DFT results

According to DFT (PBE), Cd substituting for Al (site 2 of 6) in Al2PAs (Cm) (1 in 18) has a calculated max. energy gap near E_F of 1.219 eV and a calculated highest occupied to lowest unoccupied eigenvalue gap of 0.000 eV.

At the DFT (r2SCAN) level, v_S^{0} in a sheet of ZrSnS2Se2 (36 atoms per supercell, pure elements as reference) (remark: doubtful: it includes the strain energy of another functional's geometry) shows a formation energy of 1.03 eV.

At the DFT (LDA) level, P_Si (next to 1 Ge and 3 Sn) in ordered Sn0.5Ge0.25Si0.25 (No. 156) (1 out of 8) shows a substitution energy E_sub of 0.02 eV.

According to PBE+D3(BJ), InAlSe2Te (No. 8) has a lattice constant a of 6.826 Å, a cell parameter along the b axis of 3.874 Å, a c-axis length of 9.632 Å, a theoretical density of 5.572 g/cm³, a mean nearest-neighbour distance of 2.619 Å and an angle β between the conventional lattice vectors a and c of 90.28 deg.